DFT results

Formula	Space group	Method	Mass density [g/cc]
orthorhombic Ag₄Te₂SeS₅	Amm2	r2SCAN+rVV10	5.22